First-principles data

With r2SCAN, we obtain for an O atom (bonded to 3 In and 1 Ga; 3.17 Å from the defect) at an O vacancy holding one H (charge +1; as H on metal; the missing O was bonded to 2 In and 2 Ga; nearest metals Ga at 1.6 Å, In at 2.2 Å, In at 2.3 Å, Ga at 2.6 Å and Ga at 3.6 Å) in amorphous In-Ga mixed oxide with a molar In-to-Ga ratio of 1:1 (remark: not checked against measurements; a learned potential made the glass; without the cell's charged background, about 0.2 eV higher per unit of positive charge; with the core hole its sign may differ) an initial-state contribution to the O 1s binding energy shift from the average over O atoms in the defect-free film of -0.17 eV and an initial-state ΔBE(O 1s) vs. the same atom without the defect of 0.09 eV.
With r²SCAN+rVV10, we obtain for the band of the O-H stretch of OH bonded to two Ga (one mode per cell) at the reacting site after the step O-GaMe2* + H2O → O-GaMe(OH)* + CH4 (earlier: GaMe3 binds at O-H and loses Me as CH4) on a-InGaZnO₄ (6.9 OH/nm²) (1.2 nm² cell) (remark: one small patch, and a learned potential made the glass; the product may have lower forms) an average length of the stretching bonds of 0.961 Å and a Cartesian harmonic force constant k coupling the two atoms along their bond of 49.9 eV/Å².
Calculations on a Ga atom (bonded to 4 O; to 5 O without the defect; 2.19 Å from the defect) at an O vacancy (charge +2; the missing O was bonded to 3 Ga; nearest metals Ga at 2.0 Å, Ga at 2.2 Å, Ga at 2.2 Å, Ga at 3.1 Å and Ga at 3.6 Å) in amorphous Ga-Zn oxide (Ga:Zn = 5:1) with LAK on r²SCAN geometries (remark: such values missed their lab check; a learned potential made the glass) yield a ⁷¹Ga QCC (C_Q) of 22.1 MHz.
With r²SCAN+rVV10, we obtain for the etch step (*O)3SiF + Cl2(g) → (*O)2SiClF + *OCl (Cl2 breaking the Si-O back bond) on hydroxylated α-cristobalite SiO₂(101) (4.9 OH/nm², single silanols) (1.63 nm² cell) a shift in the cell's outward dipole moment in the adsorbed-product state, referenced to the surface before the step of 0.05 e Å.
With r2SCAN, we obtain for a pair made of lithium substituting for zinc and interstitial lithium in wurtzite ZnO (charge 0, Cs symmetry, local vibrational mode: the 5th highest of 8, shared by the defect's Li and Li, in a phonon gap) (remark: the structure may be metastable in r2SCAN) a fraction of the mode's kinetic energy on the defect Li atom that is closer to its nearest O of 0.38, a proportion of the vibrational mode's kinetic energy carried by the defect Li with the larger separation from its closest O of 0.16, a fraction of the mode's kinetic energy on an O atom 1.95 Å from the defect's Li (larger fraction of 2 such atoms) of 0.09, a fractional contribution to the mode's kinetic energy from the smaller contributor of 2 oxygen atoms 1.95 Å from the defect's lithium of 0.07, a fraction of the mode's kinetic energy on a Zn atom 2.56 Å from the defect's Li atom of 0.02 and a modal KE fraction (O neighbour, 1.82 Å from defect Li) of 0.02.
With HSE06 on r²SCAN geometries, we obtain for interstitial O at the core of the 30° Shockley partial dislocation with P core atoms in indium phosphide (InP) (F4̄3m) (Burgers vector 1/6⟨112⟩, line along ⟨110⟩, glide plane (111), core structure: glide set, with its core atoms paired along the line, one defect per 16.7 Å of line) (remark: the same calculation in r2SCAN missed its lab check in Si) a defect–dislocation binding energy for q = 0, positive for attraction of 0.87 eV.
Calculations on atomic H coadsorbed with 11.8 preadsorbed B atoms per nm² on Ru(101̄5) (1.35 nm² cell) with r²SCAN+rVV10//rev-vdW-DF2 (remark: the same calculation in rev-vdW-DF2 missed its lab check on clean surfaces) yield a formation energy relative to H₂(g) of -0.68 eV and an adsorption energy difference from the bare surface (positive if weaker) of 0.07 eV.
Calculations on a Ga atom (bonded to 3 N at 1.90 to 1.94 Å and 1 S at 2.25 Å; bonded to the added S; 1.6 Å into the GaN from the interface at the N face (000-1) of GaN) at an N dangling bond (backed by three Ga) with S in place of the N (charge 0; 0.6 Å into the GaN from the interface at the N face (000-1) of GaN) in a stack of Al2SiO5 on GaN(0001) with PBEsol ΔSCF on HSE06 geometries (remark: atoms' shifts narrowly missed their lab check; one small model of the interface) yield a ΔBE (Ga 2p, same atom, with defect minus without) of 0.01 eV, a Ga 2p initial-state shift referenced to the same atom without the defect of 0.19 eV and a Ga 2p chemical shift due to final-state effects, relative to the same atom in the defect-free system of -0.18 eV.
Calculations on the second transition state in the aqueous cleavage of the Si-Si bond of SiF3-SiH3 (a cluster model of silicon) by water (helped by NH3) (3 further explicit waters, etchant at 1 mol/L, associative path; at this point: Si-Si breaks) with ωB97M-V/SMD//B3LYP-D4 yield a bond order (Wiberg) of the Si–Si linkage to the departing fragment of 0.15, an intrinsic atomic orbital partial charge on the central silicon atom of 2.06 e and an IAO partial charge of the leaving silicon atom of -0.29 e.
Calculations on a freestanding 0.4 nm thick membrane with (111) surface orientation, made of Ni (Fm3̄m) (2 atomic layers) with RPBE on rescaled PBEsol geometries (remark: not checked against measurements) yield a formation energy per atom relative to the parent bulk crystal at 0 K of 0.567 eV per atom and an excess energy normalized by the nominal surface area at 0 K of 1.66 J/m^2.
Calculations on the attack of H₃PO₄(aq) that breaks the Si–N bond of SiF₃-NHSiH₃ (a cluster representing silicon nitride) (6 further explicit waters, etchant at 1 mol/L, associative path) with ωB97M-V/C-PCM//B3LYP-D4 (remark: this method missed its lab check) yield a Gibbs free energy of association of the separated reactants into the reactant complex at 25 °C of 47.6 kJ mol⁻¹, a relative Gibbs energy of TS1 (Si-O formation, 25 °C, separated reactants taken as zero) of 52.5 kJ mol⁻¹, a relative Gibbs energy of intermediate 1 (adduct, 25 °C, separated reactants = 0) of 31.7 kJ mol⁻¹, a TS2 free energy referenced to the free reactants (H-transfer step, T = 25 °C) of 36.6 kJ mol⁻¹, a relative free energy at 25 °C of the adduct formed as the second intermediate, with the sum of the isolated reactants set to zero of 11.8 kJ mol⁻¹ and a Gibbs energy ΔG of transition state 3 (silicon–oxygen bond formation) at 25 °C with respect to the reactants at infinite separation of 23.2 kJ mol⁻¹.
Calculations on a Zn atom (bonded to 4 O; 2.54 Å from the defect) at interstitial H (charge +1; as a hydroxyl; nearest metals Zn at 2.3 Å, Zn at 2.4 Å, Zn at 2.5 Å, Zn at 2.5 Å and Zn at 2.8 Å) in amorphous In-Zn mixed oxide with a molar In-to-Zn ratio of 1:5 with LAK on r²SCAN geometries (remark: such values missed their lab check; a learned potential made the glass) yield an electric quadrupole interaction constant C_Q(⁶⁷Zn) of 20.4 MHz.
With harmonic transition-state theory on r²SCAN+rVV10//rev-vdW-DF2, we obtain for the reaction Ni(dmap)2* → Ni(CH3N(CH3)CH2C(CH3)O)(dmap)* + H* on Al/Ni-terminated NiAl(110) precovered with 12.2 Al per nm² (1.64 nm² cell, dmap: 1-dimethylamino-2-propoxide) (remark: the same calculation in rev-vdW-DF2 missed its lab check on clean surfaces' barriers; only an estimate, as no saddle converged; may be too fast, as any rise to the separated fragments isn't counted; further bonds break past the saddle) a log10 of the rate constant of the forward reaction in s⁻¹ at 200 °C of -1.1, a log10 of the rate constant of the forward reaction in s⁻¹ at 300 °C of 1.6, a log10 of the rate constant of the forward reaction in s⁻¹ at 400 °C of 3.5 and a reactive sticking coefficient at 300 °C (log10) of 0.0.
With PBEsol, we obtain for the band of the rock of CH3 bonded to Al and Mo (mixed with the rock of CH3 bonded to Al; the lower in wavenumber of 2 such; one mode per cell) at the reacting site after the step AlMe3 → AlMe2* + Me* on bare Mo(110) (1.1 nm² cell) (remark: such values missed their lab check in r2SCAN+rVV10; the product may have lower forms) an ω_harm of 591 cm^-1.
Calculations on the etch step (*N)2(*NH)Si(NH2) + HF(g) + NH3(g) → (*N)2SiF(NH2)···*NH2 + NH3(g) (HF adding across the Si-N back bond (to *NH), with NH3 as the proton's relay) on amorphous Si3N4 with 4.3 NH2 and 4.3 NH per nm² (at the Si that starts bonded to N at 1.71, N at 1.71, N at 1.81 and N at 1.85 Å, 1.16 nm² cell) with HSE06-D3(BJ)//r²SCAN+rVV10 (remark: not checked against measurements; a proton is already shared or passed in the adsorbed state; one patch of a glass that a learned potential made; one site of one small amorphous model; the surface is metastable, as it has a lower form) yield a ΔE_ads of the co-adsorbed reactant pair (negative if favorable) of -1.52 eV.
Calculations on a pair made of lanthanum substituting for zirconium and yttrium substituting for hafnium in ordered Hf₀.₅Zr₀.₅O₂ (Pc) (polar orthorhombic phase, Hf and Zr in alternate (001) planes, charge 0) with r2SCAN (remark: such values missed their lab check) yield an O 1s BE shift vs. defect-free bulk in the initial-state approximation (single atom 4.0 Å from the defect centre, higher-valued of 2 environments at this distance) of -0.20 eV, an initial-state O 1s core-level shift ΔEB with respect to the perfect crystal for the atom at 4.1 Å from the defect centre of -0.16 eV, an initial-state O 1s core-level shift ΔEB with respect to the perfect crystal for the atom at 4.6 Å from the defect centre of 2.84 eV and an initial-state O 1s core-level shift ΔEB with respect to the perfect crystal for the atom at 6.9 Å from the defect centre of 0.28 eV.
With r²SCAN with semicore states, we obtain for an O atom (bonded to 3 In and 1 Zn at 1.95 to 2.22 Å) in amorphous In-Zn mixed oxide with a molar In-to-Zn ratio of 1:1 (defect-free, quenched sample 7) (remark: such values missed their lab check; a learned potential made the glass) a C_Q (e²qQ/h) of ¹⁷O of 3.12 MHz.
Calculations on nitrogen substituting for oxygen in anatase TiO₂ (I4₁/amd) (net spin 1 μB at charge 0 and 0 μB at charge -1) with HISS (remark: one charge is never the lowest (negative U); the host also self-traps holes; such values missed their lab check) yield a photon energy of vertical emission on hole capture at charge -1, if radiative of 1.08 eV and a Franck-Condon photoionization energy for hole release from charge 0 of 3.69 eV.
Calculations on Mo interface diffusion at the Rh(111) ∥ α-quartz SiO₂(0001) CSL interface (O-terminated) (matched at 13:4 surface cells, rotated by 13.9°, SiO2 strained by -1.5% and -1.5%) with PBEsol (remark: the same calculation in r2SCAN missed its lab check; an idealized interface; metastable, as the host can rebuild around the defect; not relaxed in its magnetic state) yield a diffusion activation energy along [1̄01], including any defect formation of 3.14 eV, a diffusion activation energy along [12̄1], including any defect formation of 3.14 eV, an activation energy in the easiest direction minus the bulk value of -1.10 eV and a Qgb,min − Q_bulk + E_seg of -2.18 eV.
With r2SCAN, we obtain for interstitial iridium in alpha-GaN (charge -1) a N Bader charge (mean of 2 atoms, 2.1 Å from defect centre) of -1.50 e, a QTAIM charge of a single Ga atom 2.2 Å away from the defect centre of 1.22 e, a Ga Bader charge (mean of 2 atoms, 2.4 Å from defect centre) of 1.57 e, a QTAIM charge of a single N atom 2.5 Å away from the defect centre of -1.58 e, a Ga Bader charge (mean of 2 atoms, 2.5 Å from defect centre) of 1.60 e and a QTAIM charge of a single N atom 3.0 Å away from the defect centre of -1.57 e.
With ωB97M-V/SMD//B3LYP-D4, we obtain for the aqueous cleavage of the Si-C bond of Si(OH)2-CH2 in the ring Si(OH)2CH2(SiH2CH2) (a cluster model of SiC or SiCO) by OH⁻ (3 further explicit waters, etchant at 1 mol/L, associative path) (remark: this method missed its lab check) an electronic energy ΔE of the prereaction complex referenced to the free reactants of -80.5 kJ mol⁻¹, an electronic energy of the Si–O bond-forming first transition state with respect to the separated reactants of -30.2 kJ mol⁻¹, an adduct-intermediate electronic energy measured from the reactants at infinite separation of -56.5 kJ mol⁻¹, a ΔE(TS2, Si–C cleavage + H transfer) vs. separated reactants of -35.2 kJ mol⁻¹ and an Eel(product complex) − Eel(separated reactants) of -239.2 kJ mol⁻¹.
Calculations on an O atom (neighbours Ga at 1.82 Å (which has 4 O), In at 2.13 Å (5 O), In at 2.15 Å (6 O); 3.06 Å from the defect) at interstitial H (charge -1; as H on metal; nearest metals In at 1.9 Å, In at 2.0 Å, Ga at 2.7 Å, In at 3.1 Å and Zn at 3.2 Å) in a-In–Ga–Zn–O with cation ratio In:Ga:Zn = 2:3:1 with r2SCAN (remark: such values missed their lab check; a learned potential made the glass; usually not the lowest form at this charge; includes a lasting rearrangement of the glass) yield a C_Q (e²qQ/h) of ¹⁷O of 4.84 MHz and an electric field gradient asymmetry parameter of 0.40.
With r²SCAN+rVV10 on rev-vdW-DF2 geometries, we obtain for an ordered monolayer of the alkyne C20H38 (R-C≡CH → RCC* + ½ H2, R = octadecyl) on pristine Co(0001) (5.44 molecules per nm², 2 per cell) (remark: not checked against measurements; uncertain by about 0.2 μB) a spin moment change Δms of the FM slab on coating of -0.5 μB per molecule.
With r²SCAN with HSE06 band edges, we obtain for arsenic substituting for magnesium in ordered Mg₀.₅Zn₀.₅O (Pmc2₁) (an ordered alloy, in the growth that favours it most, with chemical potentials relative to the elements of 0 eV for As and -3.64 eV for Mg) (remark: the host itself is unstable; the chemical potentials are unsure; an unsure finite-size correction; not checked against measurements) a defect formation energy ΔHD,q (q = +3, EF = EV) of -4.83 eV.
Calculations on an In atom (bonded to 4 O at 2.09 to 2.15 Å and 1 F at 2.24 Å; bonded to the added F; 0.7 Å into the amorphous Al2O3 from the interface) at an O vacancy with added F (charge +1; 1.2 Å into the amorphous In3GaZn2O8 from the interface) in a stack of amorphous Al₂O₃ film on amorphous In₃GaZn₂O₈ with r²SCAN ΔSCF on HSE06 geometries (remark: atoms' shifts narrowly missed their lab check; one small model of the interface) yield a ΔBE (In 3d, same atom, with defect minus without) of 0.72 eV.
With PBE0-D3(BJ) on r²SCAN+rVV10 geometries, we obtain for the reaction Si-O + HCl → Si-Cl + H-O of one molecule with one Si-O bond in borosilicate glass with four B to 15 Si (modelled as Si30B8O72) (at one 1.61 Å bond picked as typical, with the attacked Si bonded to 4 O, and the leaving O to 2 Si at an angle of 144° to the bond) (remark: the same calculation in r2SCAN+rVV10 missed its lab check on reaction energies; the glass is a bond-switching model) a product-state energy with the free molecule plus empty glass as the zero of energy (negative = more stable) of 0.85 eV.
Calculations on a Si dangling bond (backed by two Ge and one O) with Al in place of the Si (charge 0; 0.7 Å into the Si0.75Ge0.25 from the Si0.75Ge0.25/SiO2 interface at the channel's lower face; nearest its centre are Al at 0.0 Å, O at 1.7 Å and Ge at 2.4 Å) in a stack of HfO2/SiO2 on Si0.75Ge0.25(001) strained to Si with PBEsol on HSE06 geometries (remark: atoms' shifts narrowly missed their lab check; one small model of the interface; the alloy is an ordered stand-in) yield an initial-state O 1s binding energy shift due to the defect, for a single atom 4.3 Å from the defect centre of -0.01 eV and an initial-state O 1s binding energy shift due to the defect, for a single atom 4.4 Å from the defect centre of 0.04 eV.
Calculations on a freestanding HfO₂ membrane with (111) faces and 6 cation layers, derived from the polar oIII polymorph (Pca2_1) (polar axis c, with 1 × (OH⁻ added on the positive face and H⁺ added on the negative face), doped with 1 La for Hf and 1 interstitial H per 45 Å² cell, dopants in the middle layers) with r²SCAN on r²SCAN+rVV10 geometries (remark: not checked against measurements; sensitive to the arrangement of H; its sign can depend on which middle layer the dopants took) yield a change in the vacuum level difference across the slab relative to the undoped slab (positively polarised face minus negatively polarised face) of -0.20 eV.
Calculations on an O atom (bonded to 2 In and 2 Zn; 3.34 Å from the defect) at an O vacancy holding one H (charge +1; as H on metal; the missing O was bonded to 1 In and 3 Zn; nearest metals Zn at 1.8 Å, Zn at 1.8 Å, Zn at 2.0 Å, In at 2.4 Å and Ga at 3.6 Å) in a-In–Ga–Zn–O with cation ratio In:Ga:Zn = 1:1:4 with HSE06 on r²SCAN geometries (remark: such values missed their lab check; a learned potential made the glass) yield a C_Q (e²qQ/h) of ¹⁷O of -1.92 MHz.
Calculations on a pair made of oxygen substituting for carbon and titanium substituting for silicon in 4H-SiC (4H polytype, charge -1, spin 1/2, on the hexagonal site of C and the quasi-cubic site of Si, about Cs symmetry, nucleus: Ti with 1 O at 2.04 Å, 3 C at 2.07 to 2.30 Å and 1 Si at 2.61 Å, part of the defect and with the most spin) with r²SCAN on HSE06 geometries (remark: transition-metal guests' couplings missed their lab check; much of the isotropic part may be the PAW potential's error; the orbital term is left out, and may be large; in a test radical the isotropic part was over 25% off the all-electron value) yield a ⁴⁷Ti Fermi contact term a_iso of 0.82 MHz.
Calculations on wurtzite-type ZnO with lithium substituted on 25% and indium on 25% of the cation sites (stress-free, one quasi-random Zn24Li12In12O48 cell, uniform polarization reversal through the layered hexagonal structure) with HSE06 on r²SCAN+rVV10 geometries yield a theoretical energy band gap (at the transition state) of 1.79 eV.
With ωB97M-V//r²SCAN+rVV10, we obtain for the ligand transfer F* + SiCl4 → Cl* + SiFCl3, which hands Cl to a top Ga atom (originally bonded to 5 F) on GaF₃(011̄2) at its fivefold site (2.01 nm² cell) (remark: not checked against measurements) an energy of the most stable bound configuration located relative to reactants at infinite separation of -1.76 eV and a reaction energy from the strongest-bound state located to the separated products of 0.97 eV.